| Crystal | Space group | Method | net spin moment [μB per atom] |
|---|---|---|---|
| Rh3Cr2 | I4/mmm | r²SCAN | 1.07 |